Computed values

compound & symmetry & functional & formation energy [eV/atom] \\
\hline
CdPb₃Zr₅ & P6₃/mcm, hexagonal & PET-MAD-S 1.6 (machine-learned potential) & -0.4 \\